First-principles data

When the recoil ejection of HfF from the surface of fluorinated monoclinic HfO2(-111), with 18.3 F per nm², then modified (O replaced by 2 F: 2.3 per nm²) (HfF launched outward along the surface normal with 11.92 eV, all its atoms at one velocity, 4 Hf-F and 1 Hf-O surface bonds, Hf 2.01 Å below the highest atom, 1.31 nm² cell at 0 K, single run, the outgoing fragment being the kicked atoms with any ligands still hanging on, minus any that broke away) is calculated with r2SCAN molecular dynamics, the height of the departing fragment above its starting position at 215.53 fs is 3.51 Å.